DFT results

transition-state theory on optB88-vdW//r2SCAN+rVV10 predicts that the reaction O-H* + Ru(EtCp)2 → O-Ru(EtCp)* + EtCpH (Ru(EtCp)2 = bis(ethylcyclopentadienyl)ruthenium) at a full inhibitor layer of butanoic acid (bound by nPrCOOH + OH* → C4H7O2* + H2O; 3.4 per nm²), less one molecule per cell, on amorphous SiO2 surface bearing 4.1 OH groups per nm² (at a gas pressure of 10 Pa, in a 1.45 nm² simulation cell) (remark: not checked against measurements; an unconfirmed saddle; one patch of a glass that a learned potential made; the separated products may be too high; the slab has a lower form; with estimated vibrations) has a log10 of the net rate per site in s⁻¹ at 150 °C, ignoring competing reactions of -14.2, a log10 of the net rate per site in s⁻¹ at 250 °C, ignoring competing reactions of -11.4 and a log10 of the net rate per site in s⁻¹ at 350 °C, ignoring competing reactions of -9.8.
DFT (r2SCAN) predicts that the Al-C pair (Al on Mo's site and interstitial C) in Mo [Im-3m, No. 229] (108-site cell, d_pair = 1.90 Å, 4 host neighbors in common, CN(C–Mo) = 5) (remark: not checked against measurements; the interaction reaches far, so further shells and periodic images may matter) has a binding energy Eb (positive values indicate an attractive interaction) of 0.456 eV.